Simulation summary

At the RPBE ΔSCF on r²SCAN+rVV10 geometries level, a surface Co atom (bonded to 9 Co, and to F of the adsorbate; 0.1 Å above the adsorbate-free surface's top heavy atom; one of 6 alike) beside intact adsorbed WF6 on pristine Co(0001) (coverage 1.19 × 10¹⁴ cm⁻²) (remark: its lab check passed, but had no case like this; partly dissociated, with a bond stretched by over 18%; about the mean of a spin-split line) shows a Co 2p3/2 binding energy shift relative to the substrate peak of -0.16 eV.